First-principles data

r2SCAN gives lithium substituting for palladium (LiPd) (site 2 of 2) in D022 NbPd₃ in I4/mmm (1 out of 27) a lattice constant a of 3.884 Å, a lattice parameter c of 8.075 Å, an average of the 12 shortest interatomic distances from the doping site of 2.764 Å and a relative change in mean atomic volume of -0.277 %.
r2SCAN predicts that indium substituting for lead (InPb) (site 2 of 2) in Pb₄Sn₃Se₇ in C2/m (1 out of 12) has a lattice constant a of 7.464 Å, a cell length b of 4.317 Å, a lattice parameter c of 24.71 Å and a relative change in mean atomic volume of -0.792 %.